Computed values

WC gives RuIr in No. 187 (-1% (10-10) biaxial strain) a theoretical band-gap energy of 0.00 eV.